Formula	Theory	Remark	Result
B1 lithium fluoride (100) on rhombohedral KDyS2(10-14)	r2SCAN+rVV10	-	work of separation 0.459 J m⁻²; minimum distance across the interface d_min 2.38 angstrom; interface dipole (ID) -0.796 eV
Pm-3m MgAg(110) on P42/mnm ZnF2(110)	r2SCAN+rVV10 with HSE06 band edges	this method failed a lab check: a barrier's change between two metals on one substrate	electron Schottky barrier 0.835 eV; hole Schottky barrier 5.32 eV